Computed values

According to r2SCAN+rVV10 shifted to the HSE06 gap, monoclinic C6H13FO5 (P2_1) has a threshold energy for direct absorption of 1 per micrometer of 7.32 eV, a calculated optical absorption onset relative to Eg of 0.11 eV, a threshold energy for direct absorption of 10 per micrometer of 8.47 eV, an α at 589 nm (direct transitions only) of 0.00 per μm and a limiting efficiency of a 0.5-micrometre-thick solar cell based on the direct absorption spectrum of 0.0 %. According to r2SCAN+rVV10 shifted to the HSE06 gap, Pb3GeBr6Cl2 (C2/m) has a threshold energy for direct absorption of 1 per micrometer of 3.04 eV, a calculated optical absorption onset relative to Eg of 0.18 eV, a threshold energy for direct absorption of 10 per micrometer of 3.65 eV, an α at 589 nm (direct transitions only) of 0.00 per μm and a limiting efficiency of a 0.5-micrometre-thick solar cell based on the direct absorption spectrum of 3.8 %. According to r2SCAN+rVV10 shifted to the HSE06 gap, La2ZnS4 (Pnma) has a threshold energy for direct absorption of 1 per micrometer of 3.67 eV, a calculated optical absorption onset relative to Eg of 0.09 eV, a threshold energy for direct absorption of 10 per micrometer of 4.04 eV, an α at 589 nm (direct transitions only) of 0.00 per μm and a limiting efficiency of a 0.5-micrometre-thick solar cell based on the direct absorption spectrum of 0.6 %. At the r2SCAN shifted to the HSE06 gap level, trigonal RbBaAlF6 (P-31c) shows a threshold energy for direct absorption of 1 per micrometer of 8.82 eV, a calculated optical absorption onset relative to Eg of 0.52 eV, a threshold energy for direct absorption of 10 per micrometer of 9.93 eV, an α at 589 nm (direct transitions only) of 0.00 per μm and a limiting efficiency of a 0.5-micrometre-thick solar cell based on the direct absorption spectrum of 0.0 %. At the r2SCAN shifted to the HSE06 gap level, In2P2O7 (P21/c) shows a threshold energy for direct absorption of 1 per micrometer of 5.02 eV, a calculated optical absorption onset relative to Eg of 0.18 eV, a threshold energy for direct absorption of 10 per micrometer of 5.08 eV, an α at 589 nm (direct transitions only) of 0.00 per μm and a limiting efficiency of a 0.5-micrometre-thick solar cell based on the direct absorption spectrum of 0.0 %. At the r2SCAN+U shifted to the HSE06 gap level, tetragonal Sr2MnF6 (P4_2/mnm) shows a threshold energy for direct absorption of 1 per micrometer of 7.27 eV, a calculated optical absorption onset relative to Eg of 2.22 eV, a threshold energy for direct absorption of 10 per micrometer of 8.84 eV, an α at 589 nm (direct transitions only) of 0.00 per μm and a limiting efficiency of a 0.5-micrometre-thick solar cell based on the direct absorption spectrum of 0.0 %. At the r2SCAN+U+rVV10 shifted to the HSE06 gap level, monoclinic CdMn2I6 (C2/m) shows a threshold energy for direct absorption of 1 per micrometer of 3.40 eV, a calculated optical absorption onset relative to Eg of 0.13 eV, a threshold energy for direct absorption of 10 per micrometer of 3.80 eV, an α at 589 nm (direct transitions only) of 0.00 per μm and a limiting efficiency of a 0.5-micrometre-thick solar cell based on the direct absorption spectrum of 1.7 %. According to r2SCAN shifted to the HSE06 gap, MgCrO4 (C2/m) has a threshold energy for direct absorption of 1 per micrometer of 3.91 eV, a calculated optical absorption onset relative to Eg of 0.13 eV, a threshold energy for direct absorption of 10 per micrometer of 4.15 eV, an α at 589 nm (direct transitions only) of 0.00 per μm and a limiting efficiency of a 0.5-micrometre-thick solar cell based on the direct absorption spectrum of 0.1 %. According to r2SCAN+rVV10 shifted to the HSE06 gap, monoclinic Ca2BrCl3 (C2/m) has a threshold energy for direct absorption of 1 per micrometer of 6.62 eV, a calculated optical absorption onset relative to Eg of 0.28 eV, a threshold energy for direct absorption of 10 per micrometer of 6.95 eV, an α at 589 nm (direct transitions only) of 0.00 per μm and a limiting efficiency of a 0.5-micrometre-thick solar cell based on the direct absorption spectrum of 0.0 %. At the r2SCAN+U shifted to the HSE06 gap level, Sr2NiMoO6 (P21/c) shows a threshold energy for direct absorption of 1 per micrometer of 3.67 eV, a calculated optical absorption onset relative to Eg of 0.15 eV, a threshold energy for direct absorption of 10 per micrometer of 3.81 eV, an α at 589 nm (direct transitions only) of 0.00 per μm and a limiting efficiency of a 0.5-micrometre-thick solar cell based on the direct absorption spectrum of 0.7 %. According to r2SCAN shifted to the HSE06 gap, Cs2Be3S4 (Ibam) has a threshold energy for direct absorption of 1 per micrometer of 4.74 eV, a calculated optical absorption onset relative to Eg of 0.79 eV, a threshold energy for direct absorption of 10 per micrometer of 5.74 eV, an α at 589 nm (direct transitions only) of 0.00 per μm and a limiting efficiency of a 0.5-micrometre-thick solar cell based on the direct absorption spectrum of 0.0 %. At the r2SCAN shifted to the HSE06 gap level, monoclinic Ba2DyNpO6 (C2/m) (remark: 4f levels left out) shows a threshold energy for direct absorption of 1 per micrometer of 4.63 eV, a calculated optical absorption onset relative to Eg of 1.54 eV, a threshold energy for direct absorption of 10 per micrometer of 5.63 eV, an α at 589 nm (direct transitions only) of 0.00 per μm and a limiting efficiency of a 0.5-micrometre-thick solar cell based on the direct absorption spectrum of 0.9 %. At the r2SCAN+rVV10 shifted to the HSE06 gap level, monoclinic PbGaBrCl4 (C2/m) shows a threshold energy for direct absorption of 1 per micrometer of 4.47 eV, a calculated optical absorption onset relative to Eg of 0.04 eV, a threshold energy for direct absorption of 10 per micrometer of 4.89 eV, an α at 589 nm (direct transitions only) of 0.00 per μm and a limiting efficiency of a 0.5-micrometre-thick solar cell based on the direct absorption spectrum of 0.0 %. According to r2SCAN+rVV10 shifted to the HSE06 gap, monoclinic KDySiSe4 (P2_1) (remark: 4f levels left out) has a threshold energy for direct absorption of 1 per micrometer of 3.36 eV, a calculated optical absorption onset relative to Eg of 0.26 eV, a threshold energy for direct absorption of 10 per micrometer of 3.87 eV, an α at 589 nm (direct transitions only) of 0.00 per μm and a limiting efficiency of a 0.5-micrometre-thick solar cell based on the direct absorption spectrum of 1.8 %. According to r2SCAN shifted to the HSE06 gap, Zr2ON2 (P1) has a threshold energy for direct absorption of 1 per micrometer of 3.38 eV, a calculated optical absorption onset relative to Eg of 0.55 eV, a threshold energy for direct absorption of 10 per micrometer of 3.90 eV, an α at 589 nm (direct transitions only) of 0.00 per μm and a limiting efficiency of a 0.5-micrometre-thick solar cell based on the direct absorption spectrum of 2.5 %. At the r2SCAN shifted to the HSE06 gap level, orthorhombic Al2O3 (Pbca) shows a threshold energy for direct absorption of 1 per micrometer of 7.71 eV, a calculated optical absorption onset relative to Eg of 0.04 eV, a threshold energy for direct absorption of 10 per micrometer of 8.42 eV, an α at 589 nm (direct transitions only) of 0.00 per μm and a limiting efficiency of a 0.5-micrometre-thick solar cell based on the direct absorption spectrum of 0.0 %. According to r2SCAN+U shifted to the HSE06 gap, monoclinic Ac2ScMoO6 (P2_1/c) has a threshold energy for direct absorption of 1 per micrometer of 3.29 eV, a calculated optical absorption onset relative to Eg of 0.51 eV, a threshold energy for direct absorption of 10 per micrometer of 3.54 eV, an α at 589 nm (direct transitions only) of 0.00 per μm and a limiting efficiency of a 0.5-micrometre-thick solar cell based on the direct absorption spectrum of 2.3 %. According to r2SCAN shifted to the HSE06 gap, monoclinic La6Ga11TaO28 (C2) has a threshold energy for direct absorption of 1 per micrometer of 5.43 eV, a calculated optical absorption onset relative to Eg of 0.12 eV, a threshold energy for direct absorption of 10 per micrometer of 5.87 eV, an α at 589 nm (direct transitions only) of 0.00 per μm and a limiting efficiency of a 0.5-micrometre-thick solar cell based on the direct absorption spectrum of 0.0 %. According to r2SCAN+U shifted to the HSE06 gap, tetragonal Rb3V2Cl2F5 (I4/mmm) has a threshold energy for direct absorption of 1 per micrometer of 5.60 eV, a calculated optical absorption onset relative to Eg of 1.11 eV, a threshold energy for direct absorption of 10 per micrometer of 5.93 eV, an α at 589 nm (direct transitions only) of 0.00 per μm and a limiting efficiency of a 0.5-micrometre-thick solar cell based on the direct absorption spectrum of 0.0 %. At the r2SCAN+rVV10 shifted to the HSE06 gap level, C10H13CuN3O7 (P-1) shows a threshold energy for direct absorption of 1 per micrometer of 4.29 eV, a calculated optical absorption onset relative to Eg of 0.64 eV, a threshold energy for direct absorption of 10 per micrometer of 4.61 eV, an α at 589 nm (direct transitions only) of 0.00 per μm and a limiting efficiency of a 0.5-micrometre-thick solar cell based on the direct absorption spectrum of 0.1 %. At the r2SCAN+rVV10 shifted to the HSE06 gap level, C16H20Mo6N6O22Zn (P-1) shows a threshold energy for direct absorption of 1 per micrometer of 3.80 eV, a calculated optical absorption onset relative to Eg of 0.20 eV, a threshold energy for direct absorption of 10 per micrometer of 4.12 eV, an α at 589 nm (direct transitions only) of 0.00 per μm and a limiting efficiency of a 0.5-micrometre-thick solar cell based on the direct absorption spectrum of 0.3 %. According to r2SCAN shifted to the HSE06 gap, trigonal Ba2H3Br (P-3m1) has a threshold energy for direct absorption of 1 per micrometer of 3.52 eV, a calculated optical absorption onset relative to Eg of 0.42 eV, a threshold energy for direct absorption of 10 per micrometer of 3.81 eV, an α at 589 nm (direct transitions only) of 0.00 per μm and a limiting efficiency of a 0.5-micrometre-thick solar cell based on the direct absorption spectrum of 1.1 %. At the r2SCAN+rVV10 shifted to the HSE06 gap level, monoclinic Na3La2ScSe6 (C2/m) shows a threshold energy for direct absorption of 1 per micrometer of 3.21 eV, a calculated optical absorption onset relative to Eg of 0.53 eV, a threshold energy for direct absorption of 10 per micrometer of 3.36 eV, an α at 589 nm (direct transitions only) of 0.00 per μm and a limiting efficiency of a 0.5-micrometre-thick solar cell based on the direct absorption spectrum of 2.6 %. At the r2SCAN shifted to the HSE06 gap level, Na5CoO2S (P4/mmm) shows a threshold energy for direct absorption of 1 per micrometer of 2.78 eV, a calculated optical absorption onset relative to Eg of 0.01 eV, a threshold energy for direct absorption of 10 per micrometer of 3.27 eV, an α at 589 nm (direct transitions only) of 0.00 per μm and a limiting efficiency of a 0.5-micrometre-thick solar cell based on the direct absorption spectrum of 7.2 %. According to r2SCAN+rVV10 shifted to the HSE06 gap, triclinic C14H12F2N4S2 (P-1) has a threshold energy for direct absorption of 1 per micrometer of 3.84 eV, a calculated optical absorption onset relative to Eg of 0.03 eV, a threshold energy for direct absorption of 10 per micrometer of 3.93 eV, an α at 589 nm (direct transitions only) of 0.00 per μm and a limiting efficiency of a 0.5-micrometre-thick solar cell based on the direct absorption spectrum of 0.2 %. According to r2SCAN shifted to the HSE06 gap, CsCuRhF6 (Imma) has a threshold energy for direct absorption of 1 per micrometer of 3.70 eV, a calculated optical absorption onset relative to Eg of 0.45 eV, a threshold energy for direct absorption of 10 per micrometer of 3.80 eV, an α at 589 nm (direct transitions only) of 0.00 per μm and a limiting efficiency of a 0.5-micrometre-thick solar cell based on the direct absorption spectrum of 0.6 %. At the r2SCAN shifted to the HSE06 gap level, La2Si3O9 (C2/m) shows a threshold energy for direct absorption of 1 per micrometer of 6.57 eV, a calculated optical absorption onset relative to Eg of 0.18 eV, a threshold energy for direct absorption of 10 per micrometer of 6.76 eV, an α at 589 nm (direct transitions only) of 0.00 per μm and a limiting efficiency of a 0.5-micrometre-thick solar cell based on the direct absorption spectrum of 0.0 %. At the r2SCAN shifted to the HSE06 gap level, monoclinic Zn3TeO6 (C2/c) shows a threshold energy for direct absorption of 1 per micrometer of 3.82 eV, a calculated optical absorption onset relative to Eg of 0.58 eV, a threshold energy for direct absorption of 10 per micrometer of 4.48 eV, an α at 589 nm (direct transitions only) of 0.00 per μm and a limiting efficiency of a 0.5-micrometre-thick solar cell based on the direct absorption spectrum of 0.5 %. At the r2SCAN+rVV10 shifted to the HSE06 gap level, monoclinic ICl (P2_1/c) shows a threshold energy for direct absorption of 1 per micrometer of 2.89 eV, a calculated optical absorption onset relative to Eg of 0.20 eV, a threshold energy for direct absorption of 10 per micrometer of 3.08 eV, an α at 589 nm (direct transitions only) of 0.00 per μm and a limiting efficiency of a 0.5-micrometre-thick solar cell based on the direct absorption spectrum of 5.7 %. At the r2SCAN+rVV10 shifted to the HSE06 gap level, monoclinic C23H15BrO (P2_1) shows a threshold energy for direct absorption of 1 per micrometer of 3.17 eV, a calculated optical absorption onset relative to Eg of 0.09 eV, a threshold energy for direct absorption of 10 per micrometer of 3.31 eV, an α at 589 nm (direct transitions only) of 0.00 per μm and a limiting efficiency of a 0.5-micrometre-thick solar cell based on the direct absorption spectrum of 2.9 %. According to r2SCAN+U+rVV10 shifted to the HSE06 gap, hexagonal FrNiCl3 (P6_3/mmc) has a threshold energy for direct absorption of 1 per micrometer of 4.62 eV, a calculated optical absorption onset relative to Eg of 0.14 eV, a threshold energy for direct absorption of 10 per micrometer of 5.04 eV, an α at 589 nm (direct transitions only) of 0.00 per μm and a limiting efficiency of a 0.5-micrometre-thick solar cell based on the direct absorption spectrum of 0.0 %. At the r2SCAN+rVV10 shifted to the HSE06 gap level, monoclinic Rb2Na2GeS4 (C2/c) shows a threshold energy for direct absorption of 1 per micrometer of 3.87 eV, a calculated optical absorption onset relative to Eg of 0.34 eV, a threshold energy for direct absorption of 10 per micrometer of 4.28 eV, an α at 589 nm (direct transitions only) of 0.00 per μm and a limiting efficiency of a 0.5-micrometre-thick solar cell based on the direct absorption spectrum of 0.3 %.